DFT results

When InGa₅P₅As (space group P3m1) (uniaxial strain ε = -1% along [0001]) is calculated with DFT-PBE (remark: doubtful), the ε(0) is 13.8.
When ordered AlP₀.₆As₀.₄ (space group I4̄m2) ((110) plane strained biaxially by -2.25%, remaining dimensions unchanged) is calculated with DFT-PBEsol (remark: doubtful), the ε(0) is 10.6.